DFT results

Q: What does LAK on r2SCAN geometries give for an O atom (bonded to 3 Ga at 1.83 to 1.87 Å) in amorphous oxide with a metal composition of In:Ga:Zn = 2:3:1 (defect-free quenched configuration #2) (remark: such values missed their lab check; a learned potential made the glass)?
A: The ¹⁷O quadrupolar coupling constant C_Q is 5.98 MHz.

Q: What does r2SCAN+rVV10 give for HfCl4 adsorbed on a full inhibitor layer of diethyl sulfide (bound by Et2S → C4H9S* + ½ H2; 2.7 per nm²), less one molecule per cell, on bare Cu(111) slab (cell footprint 1.48 nm²) (remark: not checked against measurements)?
A: The molecular E_ads, negative for exothermic adsorption is -1.58 eV.

Task: estimate the HSE06 (relaxed in HSE06) result for absorbed moisture (a single H2O, molecular or as two -OH groups) in amorphous indium-gallium-zinc oxide with a metal atom ratio of 3:1:1 (at a site beside a void where it rests at charge 0 as two hydroxyls, with O bonded to In at 2.15 Å, In at 2.18 Å, Zn at 2.24 Å, and O bonded to In at 2.12 Å, In at 2.29 Å, Fermi level at the conduction band minimum, against water vapour) (remark: a learned potential made the glass; not checked against measurements, and a related check on crystals missed; without dispersion; one site in one model).
Answer: defect formation energy, q = 0 -1.13 eV

Task: estimate the HSE06 ΔSCF on r2SCAN+rVV10 geometries result for a surface O atom (bonded to 2 H and Hf; accepting an H bond from O, donating 2 H bonds to O; 1.5 Å below the adsorbate-free surface's top heavy atom) beside reacted hexafluoroacetylacetone (enol) (split into C5HF6O2 (on Hf) and H (on O)) on HfO2 (amorphous, 6.7 surface OH per nm²) (coverage 0.84 × 10¹⁴ cm⁻²) (remark: its lab check passed, but had no case like this; one small patch, and a learned potential made the glass; other products may be lower).
Answer: O 1s binding energy (referenced to the vacuum level of the adsorbate-free surface, calibrated to one measured line) 537.70 eV and O 1s CLS relative to the substrate component 3.35 eV